DFT results

- gaseous ScEt2(NH2), name: amidodiethylscandium: ωB97M-V//ωB97X-D3(BJ) contribution of carbon 2p atomic orbitals to the molecular orbital that loses an electron on vertical ionization 68 %, contribution of scandium 3d atomic orbitals to the molecular orbital that loses an electron on vertical ionization 15 %, contribution of hydrogen 1s atomic orbitals to the molecular orbital that loses an electron on vertical ionization 8 %, contribution of carbon 2s atomic orbitals to the molecular orbital that loses an electron on vertical ionization 4 %, share of the vertical-ionization hole orbital not accounted for by the isolated atoms' occupied shells 4 %, r_rms (ionized orbital, vertical ionization) 2.0 Å